Compound; Space group; System; Method; Work function [eV]
MgAlGe; Pnma; (001)-oriented surface; DFT-r2SCAN; 3.7
MgPt2Sn3; P-4m2; (100)-oriented surface; DFT-r2SCAN; 4.5
In4Nb7Mo5O24; Pm; (010)-oriented surface; DFT-r2SCAN; 5.1
SnNbS2; R-3m; (01-18)-oriented surface; r2SCAN+rVV10; 4.7
TiTe5; Cmcm; (010)-oriented surface; r2SCAN+D4; 4.5
Mn2C; Pbcn; (110) surface; DFT-r2SCAN; 3.5
V2RuAu; P4/nmm; (001) surface; DFT-r2SCAN; 4.4
tetragonal Mo2B; I4/mcm; (001) surface; DFT-r2SCAN; 5.0
RhTe2; Pa-3; (100) surface; r2SCAN+rVV10; 4.6
Ti2Al2N; P-3m1; (01-12)-oriented surface; DFT-r2SCAN; 3.9
Zr5W2Ge2C6; P6_3/mmc; (0001)-oriented surface; DFT-r2SCAN; 5.7
CaY2Rh2GeSi2; Cmcm; (010) surface; DFT-r2SCAN; 2.9
TaW2Mo2; R-3m; (11-20)-oriented surface; DFT-r2SCAN; 4.7
Ta3Cd; C2/m; (001) surface; DFT-r2SCAN; 4.7
Ti3O; P6/mmm; (11-21) surface; DFT-r2SCAN; 3.8
Cu5O3; P-3m1; (11-20)-oriented surface; DFT-r2SCAN; 5.2
LiRuAl2; Fm-3m; (210)-oriented surface; DFT-r2SCAN; 3.9
Cu2Al; P6_122; (11-20)-oriented surface; DFT-r2SCAN; 4.5
CuAu; Pmma; (111) surface; DFT-r2SCAN; 4.9
lanthanum monoxide; P-3m1; (01-16)-oriented surface; r2SCAN+rVV10; 2.5
TiW4C5; P6_3/mmc; (10-10)-oriented surface; DFT-r2SCAN; 4.7
Sc2GaAs; Cmcm; (101) surface; DFT-r2SCAN; 4.0
Hf3AlN; Cmcm; (010)-oriented surface; DFT-r2SCAN; 4.8
LiScAg2; Fm-3m; (211)-oriented surface; DFT-r2SCAN; 3.3